DFT results

PBE run on D022 HfAl3 finished: ρ_calc = 6.189 g cm⁻³, ⟨dNN⟩ = 2.794 angstrom, a-axis length = 3.952 angstrom, length of lattice vector c = 8.914 angstrom, average distance from the Hf site to its 12 nearest neighbors = 2.917 angstrom [expt.: a = 3.893, c = 8.925 Å (D022)]
PBE run on NbTaC2 (niobium tantalum carbide) (R-3m), on the lattice of HfTaC2 finished: calculated bandgap energy = 0.00 eV
PBEsol run on SnGe3S2Se2 (Pm), +2.4% uniaxial strain along [010] finished: effective mass of electrons = 0.21 m0
r2SCAN run on LaYO3 (P3m1), +3% uniaxial strain along [11-20] finished: calculated bandgap energy = 4.53 eV
PBE run on CoFe (Pm-3m) finished: net magnetization = 2.31 Bohr magnetons per atom [expt.: saturation moment per atom 2.35 μB (CuZn type, 0 K, ordered state)]
revTPSS run on Heusler Ni2MnSn (Fm-3m) finished: electronic density of states near the Fermi level (within about 0.2 eV) = 0.596 states/eV per atom, average electron speed at the Fermi level = 4.839 10⁵ m/s, spin polarisation near the Fermi level = -25.82 %, largest local magnetic moment (spin contribution) = 3.537 μB
PBEsol run on intermetallic LiIn (Pm-3m) finished: enthalpy of formation = -0.31 eV atom⁻¹
PBEsol run on LaBiAl2O6 (lanthanum bismuth aluminum oxide) (P4/mmm) finished: mh* (harmonic average over directions) = 1.144 m0
PET-OMat-S (machine-learned potential) run on TaNbCo6 (P-6m2), +1.2% uniaxial strain along [0001] finished: V/N = 12.1 Å³/atom
PBE+D3(BJ) run on Sr3PBi (Pm-3m) finished: isotropic aggregate VP = 3.813 km/s, polycrystalline shear wave velocity = 2.314 km/s, Debye temperature (elastic) = 227.2 K
PBEsol run on NaH (sodium hydride) (Fm-3m) finished: ρ_calc = 1.449 g cm⁻³, ⟨dNN⟩ = 2.396 angstrom, a-axis length = 4.792 angstrom, average distance from the Na site to its 6 nearest neighbors = 2.396 angstrom [expt.: density 1.396 g/cm³ (rock-salt), a = 4.88 Å (rock salt, X-ray diffraction)]
HSE06@PBE run on BaZnF4 (barium zinc fluoride) (R-3m) finished: calculated bandgap energy = 5.90 eV
PBE0@PBE run on In2SeS, isolated sheet finished: CBM depth below vacuum = 3.73 eV
PBE run on InNaO (P4/mmm) finished: enthalpy of formation = -0.93 eV atom⁻¹
B3PW91 run on SnSSe (P63mc), +1.6% biaxial strain in the (0001) plane, other dimensions held finished: calculated lowest direct band-gap energy E_dir = 2.003 eV
PBE run on Au2PbS3 (gold lead sulfide) (Cc), +1% uniaxial strain along [010] finished: V/N = 35.1 Å³/atom
PET-MAD-S 1.6+D3(BJ) (machine-learned potential) run on Rb4TiPtCl12 (rubidium titanium platinum chloride) (P-3m1) finished: Hill-averaged shear modulus GH = 7.99 GPa, Hill-averaged Young's modulus = 20.79 GPa, elastic stiffness constant C11 = 42.10 GPa, elastic stiffness constant C12 = 12.68 GPa, elastic stiffness constant C13 = 5.82 GPa, elastic stiffness constant C33 = 28.57 GPa
r2SCAN run on Hf2ZrNiSi4 (hafnium zirconium nickel silicide) (Pm), +2% uniaxial strain along [010], other dimensions held finished: ⟨dNN⟩ = 2.494 angstrom, shortest bond length from Si to its first coordination sphere = 2.293 angstrom, maximum first-shell Si–neighbour separation r_max = 3.080 angstrom
PET-MAD-S 1.6 (machine-learned potential) run on AlZrN2 (aluminum zirconium nitride) (R-3m) finished: elastic stiffness constant C44 = 133.0 GPa, Poisson's ratio (Hill) = 0.246, isotropic aggregate VP = 8.569 km/s, polycrystalline shear wave velocity = 4.974 km/s, Debye temperature (elastic) = 756.0 K
WC run on O3-NaCoO2 (R-3m), +1% uniaxial strain along [1-100] finished: V/N = 9.4 Å³/atom
PET-OMat-S (machine-learned potential) run on intermetallic Co2AgSn (Fm-3m) (remark: not the ground state) finished: lowest q = 0 optical phonon frequency ν_opt (minus sign if imaginary) = 153.6 cm^-1
rev-vdW-DF2 run on Ge8SSe7 (Pm), +1.2% biaxial strain in the (001) plane finished: energy relative to the unstrained structure = 1.744 meV/atom, average of the two in-plane principal stresses (tension taken as positive) = 1.068 GPa
PBEsol run on B2 PdIn finished: V/N = 17.1 Å³/atom
PBE run on Sc5InN6 (C2/m), -0.5% biaxial strain in the (001) plane finished: a-axis length = 16.59 angstrom, cell parameter along the b axis = 3.208 angstrom, length of lattice vector c = 5.585 angstrom, ρ_calc = 5.006 g cm⁻³, ⟨dNN⟩ = 2.238 angstrom, shortest bond length from In to its first coordination sphere = 2.312 angstrom